First-principles data

At the SCAN level, Mg$_5$PdIn$_2$ (I4/mmm) (+1% (001) biaxial strain, out-of-plane dimension fixed) (remark: doubtful) shows a density of states within about 0.2 eV of the Fermi level of 0.315 states/eV per atom.